Computed values

Formula  Case  Theory  Remark  Result
CH2CHCHCH2 overlayer on Rh(211)  surface cell area 1.07 nm²  RPBE//rev-vdW-DF2  -  average adsorption energy per adsorbate at a coverage of 0.9 nm⁻² (negative if bound) -1.73 eV; average adsorption energy per adsorbate at a coverage of 1.9 nm⁻² (negative if bound) -1.71 eV; average adsorption energy per adsorbate at a coverage of 2.8 nm⁻² (negative if bound) -1.15 eV; average adsorption energy per adsorbate at a coverage of 3.7 nm⁻² (negative if bound) -0.67 eV
(111) facet of NiSi, Ni/Si-terminated, with adsorbed NH3  surface cell area 1.16 nm²  rev-vdW-DF2  not checked against measurements; at best metastable in rev-vdW-DF2  average adsorption energy per adsorbate at a coverage of 3.5 nm⁻² (negative if bound) -0.76 eV; average adsorption energy per adsorbate at a coverage of 4.3 nm⁻² (negative if bound) -0.61 eV; average adsorption energy per adsorbate at a coverage of 5.2 nm⁻² (negative if bound) -0.47 eV
adlayer of dmbd on Al-terminated RuAl(100)  1.61 nm² cell, dmbd: 2,3-dimethylbutadiene  optB88-vdW//rev-vdW-DF2  not checked against measurements; a forced packing, past saturation; lies above a mixture of thinner and denser layers in rev-vdW-DF2  average adsorption energy per adsorbate at a coverage of 3.1 nm⁻² (negative if bound) -1.37 eV
adsorbate layer of CO on Mo5Si3(110) with Si termination  surface cell area 1.01 nm²  rev-vdW-DF2  not checked against measurements  average adsorption energy per adsorbate at a coverage of 11.9 nm⁻² (negative if bound) -0.88 eV
an adlayer of NH3 on Si-terminated MnP-type RhSi(011) (axes b < a < c)  1.58 nm² cell  rev-vdW-DF2  not checked against measurements  average adsorption energy per adsorbate at a coverage of 0.6 nm⁻² (negative if bound) -1.16 eV; average adsorption energy per adsorbate at a coverage of 2.5 nm⁻² (negative if bound) -0.99 eV; average adsorption energy per adsorbate at a coverage of 3.8 nm⁻² (negative if bound) -0.81 eV
C6H6 overlayer on Mo(110)  surface cell area 1.75 nm²  r2SCAN+rVV10//rev-vdW-DF2  not checked against measurements  average adsorption energy per adsorbate at a coverage of 0.6 nm⁻² (negative if bound) -2.87 eV; average adsorption energy per adsorbate at a coverage of 1.1 nm⁻² (negative if bound) -2.83 eV; average adsorption energy per adsorbate at a coverage of 1.7 nm⁻² (negative if bound) -2.77 eV; average adsorption energy per adsorbate at a coverage of 2.3 nm⁻² (negative if bound) -2.71 eV; average adsorption energy per adsorbate at a coverage of 2.9 nm⁻² (negative if bound) -2.19 eV
NO overlayer on Pt(111)  surface cell area 1.29 nm²  optB88-vdW//rev-vdW-DF2  a forced packing, past saturation  average adsorption energy per adsorbate at a coverage of 13.2 nm⁻² (negative if bound) -1.22 eV; average adsorption energy per adsorbate at a coverage of 14.8 nm⁻² (negative if bound) -0.89 eV
(110) facet of CoSi2, Co/Si-terminated, with adsorbed CH3  surface cell area 1.21 nm²  RPBE//rev-vdW-DF2  not checked against measurements; the surface itself rearranges; at best metastable in rev-vdW-DF2; a forced packing, past saturation  average adsorption energy per adsorbate at a coverage of 14.0 nm⁻² (negative if bound) -0.42 eV
an adlayer of CH3 on Al/Co-terminated CoAl(110)  0.91 nm² cell  optB88-vdW//rev-vdW-DF2  not checked against measurements; a forced packing, past saturation  average adsorption energy per adsorbate at a coverage of 13.2 nm⁻² (negative if bound) -1.06 eV
AlCl overlayer on Ir(111)  surface cell area 1.03 nm²  optB88-vdW//rev-vdW-DF2  not checked against measurements  average adsorption energy per adsorbate at a coverage of 1.0 nm⁻² (negative if bound) -3.51 eV; average adsorption energy per adsorbate at a coverage of 7.8 nm⁻² (negative if bound) -3.64 eV; average adsorption energy per adsorbate at a coverage of 8.7 nm⁻² (negative if bound) -3.46 eV; average adsorption energy per adsorbate at a coverage of 9.7 nm⁻² (negative if bound) -3.33 eV; average adsorption energy per adsorbate at a coverage of 10.7 nm⁻² (negative if bound) -3.14 eV
adsorbed NO layer on the Si-terminated (210) surface of TiSi (lattice constants b < c < a)  surface cell area 0.97 nm²  optB88-vdW//rev-vdW-DF2  not checked against measurements  average adsorption energy per adsorbate at a coverage of 1.0 nm⁻² (negative if bound) -3.24 eV; average adsorption energy per adsorbate at a coverage of 2.1 nm⁻² (negative if bound) -3.27 eV; average adsorption energy per adsorbate at a coverage of 4.1 nm⁻² (negative if bound) -3.21 eV; average adsorption energy per adsorbate at a coverage of 7.2 nm⁻² (negative if bound) -2.64 eV
ethylbenzene adlayer on Ru(10-11)  1.59 nm² cell, PhEt: ethylbenzene  optB88-vdW//rev-vdW-DF2  not checked against measurements; at best metastable in rev-vdW-DF2; a forced packing, past saturation  average adsorption energy per adsorbate at a coverage of 3.2 nm⁻² (negative if bound) -1.29 eV
CH3 overlayer on Ni(111)  surface cell area 0.85 nm²  optB88-vdW//rev-vdW-DF2  not checked against measurements  average adsorption energy per adsorbate at a coverage of 1.2 nm⁻² (negative if bound) -2.07 eV; average adsorption energy per adsorbate at a coverage of 3.5 nm⁻² (negative if bound) -2.04 eV; average adsorption energy per adsorbate at a coverage of 4.7 nm⁻² (negative if bound) -2.02 eV; average adsorption energy per adsorbate at a coverage of 5.9 nm⁻² (negative if bound) -1.97 eV; average adsorption energy per adsorbate at a coverage of 7.1 nm⁻² (negative if bound) -1.92 eV; average adsorption energy per adsorbate at a coverage of 8.3 nm⁻² (negative if bound) -1.89 eV
Si-terminated IrSi(011) bearing a C2H4 adlayer (axes b < a < c)  surface cell area 1.57 nm²  r2SCAN+rVV10//rev-vdW-DF2  not checked against measurements; a forced packing, past saturation  average adsorption energy per adsorbate at a coverage of 6.4 nm⁻² (negative if bound) -1.09 eV; average adsorption energy per adsorbate at a coverage of 7.6 nm⁻² (negative if bound) -0.46 eV
NH3 adlayer on the Si-terminated (10-11) surface of hexagonal MoSi2  surface cell area 1.07 nm²  r2SCAN+rVV10//rev-vdW-DF2  not checked against measurements  average adsorption energy per adsorbate at a coverage of 0.9 nm⁻² (negative if bound) -1.10 eV
adlayer of NO on Si-terminated TiSi2(111) in the C54 phase  surface cell area 1.36 nm²  r2SCAN+rVV10//rev-vdW-DF2  not checked against measurements; the surface itself rearranges; at best metastable in rev-vdW-DF2; lies above a mixture of thinner and denser layers in rev-vdW-DF2; may be too high, as it was run without spin  average adsorption energy per adsorbate at a coverage of 7.3 nm⁻² (negative if bound) -2.23 eV
adlayer of tmeda on Al/Ni-terminated NiAl(110)  1.64 nm² cell, tmeda: tetramethylethylenediamine  r2SCAN+rVV10//rev-vdW-DF2  not checked against measurements  average adsorption energy per adsorbate at a coverage of 0.6 nm⁻² (negative if bound) -1.65 eV; average adsorption energy per adsorbate at a coverage of 1.2 nm⁻² (negative if bound) -1.48 eV; average adsorption energy per adsorbate at a coverage of 1.8 nm⁻² (negative if bound) -1.19 eV; average adsorption energy per adsorbate at a coverage of 2.4 nm⁻² (negative if bound) -1.07 eV
an adlayer of AlF on Al-terminated Al3Ta(110)  1.4 nm² cell  RPBE//rev-vdW-DF2  not checked against measurements; lies above a mixture of thinner and denser layers in rev-vdW-DF2  average adsorption energy per adsorbate at a coverage of 2.2 nm⁻² (negative if bound) -1.40 eV; average adsorption energy per adsorbate at a coverage of 4.3 nm⁻² (negative if bound) -1.46 eV
PF3 overlayer on Co(0001)  surface cell area 0.85 nm²  r2SCAN+rVV10//rev-vdW-DF2  not checked against measurements; its magnetic state may differ from rev-vdW-DF2's  average adsorption energy per adsorbate at a coverage of 5.9 nm⁻² (negative if bound) -1.43 eV
(110) facet of RhAl, Al/Rh-terminated, with adsorbed NO  surface cell area 1.01 nm²  optB88-vdW//rev-vdW-DF2  not checked against measurements; lies above a mixture of thinner and denser layers in rev-vdW-DF2  average adsorption energy per adsorbate at a coverage of 8.9 nm⁻² (negative if bound) -1.46 eV; average adsorption energy per adsorbate at a coverage of 9.9 nm⁻² (negative if bound) -1.43 eV
(100) facet of CoSi, Co/Si-terminated, with adsorbed CO  surface cell area 1.17 nm²  RPBE//rev-vdW-DF2  not checked against measurements; at best metastable in rev-vdW-DF2; a forced packing, past saturation  average adsorption energy per adsorbate at a coverage of 14.5 nm⁻² (negative if bound) -0.11 eV
adlayer of tmeda on Si-terminated NiSi2(111)  1.15 nm² cell, tmeda: tetramethylethylenediamine  r2SCAN+rVV10//rev-vdW-DF2  not checked against measurements  average adsorption energy per adsorbate at a coverage of 0.9 nm⁻² (negative if bound) -1.73 eV; average adsorption energy per adsorbate at a coverage of 2.6 nm⁻² (negative if bound) -1.39 eV
(110) facet of IrAl, Al/Ir-terminated, with adsorbed AlCl  surface cell area 1.02 nm²  r2SCAN+rVV10//rev-vdW-DF2  not checked against measurements; the surface itself rearranges; a forced packing, past saturation  average adsorption energy per adsorbate at a coverage of 10.8 nm⁻² (negative if bound) -2.92 eV
an adlayer of NH3 on Al/Sc-terminated Al3Sc(111)  1.16 nm² cell  rev-vdW-DF2  not checked against measurements; at best metastable in rev-vdW-DF2; a forced packing, past saturation  average adsorption energy per adsorbate at a coverage of 6.0 nm⁻² (negative if bound) -0.48 eV
CH3 overlayer on W(110)  surface cell area 1.14 nm²  rev-vdW-DF2  at best metastable in rev-vdW-DF2; a forced packing, past saturation  average adsorption energy per adsorbate at a coverage of 14.1 nm⁻² (negative if bound) -1.31 eV
an adlayer of CO on N/Ti-terminated TiN(100)  1.07 nm² cell  RPBE//rev-vdW-DF2  not checked against measurements  average adsorption energy per adsorbate at a coverage of 0.9 nm⁻² (negative if bound) -0.49 eV; average adsorption energy per adsorbate at a coverage of 3.7 nm⁻² (negative if bound) -0.44 eV; average adsorption energy per adsorbate at a coverage of 5.6 nm⁻² (negative if bound) -0.41 eV; average adsorption energy per adsorbate at a coverage of 7.5 nm⁻² (negative if bound) -0.38 eV; average adsorption energy per adsorbate at a coverage of 9.3 nm⁻² (negative if bound) -0.33 eV; average adsorption energy per adsorbate at a coverage of 11.2 nm⁻² (negative if bound) -0.24 eV
(100) facet of δ-Ni2Si (b < a < c setting), Ni-terminated, with adsorbed NH3  surface cell area 1.05 nm²  rev-vdW-DF2  not checked against measurements; the program warned about an electronic state  average adsorption energy per adsorbate at a coverage of 7.6 nm⁻² (negative if bound) -0.59 eV
adsorption layer of NO on the molybdenum/nitrogen-terminated (001) facet of beta-phase Mo2N  surface cell area 1.08 nm²  RPBE//rev-vdW-DF2  not checked against measurements  average adsorption energy per adsorbate at a coverage of 0.9 nm⁻² (negative if bound) -2.82 eV; average adsorption energy per adsorbate at a coverage of 1.9 nm⁻² (negative if bound) -2.79 eV; average adsorption energy per adsorbate at a coverage of 2.8 nm⁻² (negative if bound) -2.70 eV; average adsorption energy per adsorbate at a coverage of 5.6 nm⁻² (negative if bound) -2.26 eV; average adsorption energy per adsorbate at a coverage of 10.2 nm⁻² (negative if bound) -1.96 eV; average adsorption energy per adsorbate at a coverage of 11.1 nm⁻² (negative if bound) -1.96 eV
adsorbate layer of PF3 on Mo3Si(110) with Si termination  surface cell area 1.35 nm²  RPBE//rev-vdW-DF2  not checked against measurements  average adsorption energy per adsorbate at a coverage of 0.7 nm⁻² (negative if bound) -0.87 eV; average adsorption energy per adsorbate at a coverage of 1.5 nm⁻² (negative if bound) -0.85 eV; average adsorption energy per adsorbate at a coverage of 2.2 nm⁻² (negative if bound) -0.83 eV; average adsorption energy per adsorbate at a coverage of 3.0 nm⁻² (negative if bound) -0.78 eV; average adsorption energy per adsorbate at a coverage of 3.7 nm⁻² (negative if bound) -0.65 eV; average adsorption energy per adsorbate at a coverage of 4.4 nm⁻² (negative if bound) -0.55 eV
NH3 adlayer on the Al-terminated θ-CuAl2(001) surface  surface cell area 1.46 nm²  r2SCAN+rVV10//rev-vdW-DF2  not checked against measurements  average adsorption energy per adsorbate at a coverage of 0.7 nm⁻² (negative if bound) -1.02 eV; average adsorption energy per adsorbate at a coverage of 2.7 nm⁻² (negative if bound) -0.94 eV; average adsorption energy per adsorbate at a coverage of 4.1 nm⁻² (negative if bound) -0.80 eV; average adsorption energy per adsorbate at a coverage of 5.5 nm⁻² (negative if bound) -0.72 eV